DFT results

At the r2SCAN level, Sc5Pt4Zn (space group P4/mmm) shows a cell parameter a of 3.354 Å and a lattice parameter c of 15.84 Å.
According to r2SCAN, a neutral barium vacancy defect in Ba2FeGe2O7 (space group P-421m) (48-atom supercell) has an average displacement of first-nearest-neighbor atoms away from the defect site of 0.223 Å and a largest atomic shift in the host crystal of 0.362 Å.
At the rev-vdW-DF2 level, benitoite-type BaSi4O9 (remark: doubtful: it includes the strain energy of another functional's geometry) shows a formation energy of -3.03 eV atom⁻¹.
At the r²SCAN+SOC level, MgLa2Y (1 0 0) (space group C2/m) (t_film = 13.1 Å) (remark: doubtful: it includes the strain energy of another functional's geometry) shows a surface energy of 0.82 J/m².
According to PBEsol+SOC, MnPt2O6 (space group P-31m) has a highest spin moment of any atom of 2.776 μ_B and a maximum absolute m_orb over all atomic sites of 0.022 μ_B.
At the PBEsol level, Ta4WMn5 (space group P4/mmm) shows an elastic stiffness c33 of 489.6 GPa, an elastic stiffness c44 of 90.15 GPa, a polycrystalline Poisson's ratio ν (Hill average) of 0.313, a longitudinal sound velocity v_l (polycrystalline) of 5.421 km/s, a S-wave velocity of the polycrystalline material of 2.828 km/s and a Debye temperature Θ_D from the average sound velocity of 393.9 K.
At the r2SCAN level, a neutral S-on-Au antisite (site 1 of 2) in Tl2Au4S3 (space group Pmmn) (36-atom cell, from the pure elements) shows an energy of formation of 1.44 eV.
According to PBEsol, HfZr7N8O4 (space group Imm2) (remark: doubtful: it relaxed to a cell whose proportions differ from the given one's by over 8%) has an ε_s of 14.7.
According to RPA@r²SCAN, Cu3AgSb4 (space group Cm) (remark: doubtful: it includes the strain energy of another functional's geometry) has an energy of mixing ΔE_mix (reference states: AgSb and CuSb, both in space group Cmcm) of 24.33 meV/atom.
At the r²SCAN+rVV10 level, Ti substituting for Mg in MgC2 (space group P42/mnm) (1 in 16) shows a total spin magnetic moment of the cell of 2 μ_B and a highest spin moment of any atom of 1.118 μ_B.
According to HSE06, a neutral lead vacancy defect (site 1 of 3) in Pb3Sn3Se2Te4 (space group Cm) (36-atom cell, chemical potentials of the pure elements) (remark: doubtful: it includes the strain energy of another functional's geometry) has an energy of formation of 1.62 eV.
According to HSE06, Ni4GeSi3 (space group Cmc21) has a mean density of states in a window of roughly ±0.4 eV centred on E_F of 0.200 states/eV per atom.